{"formula": "monoclinic Mg1 O4 Te1", "sg": "P2/c", "xc": "r2SCAN meta-GGA", "remark": "without LO-TO splitting", "ω_max(Γ) [cm⁻¹]": 821}
{"formula": "orthorhombic P1 Rh1 Zr1", "sg": "Pnma", "case": "electrons in the conduction band", "xc": "HSE06 + spin-orbit coupling", "S at carrier concentration 1e+18 cm⁻³ and T = 300 K [μV K⁻¹]": 17, "S at carrier concentration 1e+19 cm⁻³ and T = 300 K [μV K⁻¹]": 13, "S at carrier concentration 1e+20 cm⁻³ and T = 300 K [μV K⁻¹]": -33, "S at carrier concentration 1e+21 cm⁻³ and T = 300 K [μV K⁻¹]": -18}